Simulation summary

[HSE06] CdSiAs2 [P-4m2], In substituting for Si, 1 in 8: DOS near E_F (about ±0.4 eV) = 0.236 states/eV per atom
[r2SCAN] Ti3GeC [Cmcm], (110) surface, 9.1 Å film: electron work function = 3.5 eV
[HSE06] Sc₂W₂C₃ (scandium tungsten carbide) [C2/m, #12]: DOS near E_F (about ±0.2 eV) = 0.228 states/eV per atom
[SG4] ZrSHCl [R3m, #160], neutral V_S, 28-atom cell, from the pure elements (remark: doubtful: it includes the strain energy of another functional's geometry): energy of formation = 3.2 eV
[MACE-MPA-0 (machine-learned potential)] intermetallic Hf₃Rh₂In₃ [P31m, #157], neutral Rh_Hf, 48-atom cell, from the pure elements: energy of formation = 1.0 eV
[r2SCAN] InGaAlAs₃ (indium gallium aluminum arsenide) [P3m1, #156], (112̄0) surface plane, 4.1 Å film: ionization potential = 5.6 eV
[LDA] PtAuAl2 [P21/c]: DOS near E_F (about ±0.4 eV) = 0.237 states/eV per atom
[PBEsol] FeZnO₃ (iron zinc oxide) [R3̄, #148], Hg_Zn, 1 in 8: DOS near E_F (about ±0.4 eV) = 0.518 states/eV per atom, near-E_F spin polarization = -95.83 %, total spin moment per cell = 16 μB, maximum local spin moment = 1.594 μB
[BEEF-vdW] La₃Co₂Ge₄ (lanthanum cobalt germanide) [C2/m, #12], (010) surface plane, 6.2 Å film: electron work function = 3.5 eV
[LDA] Ag8Sb [I4/mmm] (remark: doubtful: it includes the strain energy of another functional's geometry): formation energy = 0.0 eV/atom
[r2SCAN] TiMo₂S₅Se, Br_S (site 1 of 5) in a sheet, 1 in 15 (remark: doubtful): electron work function = 5.8 eV
[HSE12] MgZnS₂ (magnesium zinc sulfide) [P3m1, #156], (112̄0) surface plane, 7.8 Å film: ionization potential = 7.2 eV
[GAM] intermetallic Fe₃Pt₂Ni [C2/m, #12], (100) surface plane, 6.4 Å film (remark: doubtful: it includes the strain energy of another functional's geometry): surface energy σ = 1.3 J/m²
[r2SCAN] marcasite-type cobalt diselenide, Ni_Co, 1 in 8: lattice parameter along the a axis = 4.885 angstrom, lattice constant b = 5.808 angstrom, lattice parameter c = 3.615 angstrom, ⟨d_NN⟩ (dopant site, 6-fold coordination) = 2.429 angstrom, lattice volume change on a per-atom basis = 0.562 %
[HISS] trigonal lithium hexafluorozirconate: calculated bandgap = 10.3 eV
[LDA] Ba₂Ti₁₃O₂₂ (barium titanium oxide) [Cmce, #64], S_O (site 5 of 7), 1 in 44: calculated electronic gap between occupied and empty levels = 0.000 eV